{"formula": "BAlSb2", "sg": "Cm", "xc": "PBEsol", "average B-site bond length (10 nearest neighbors) [Å]": 2.995}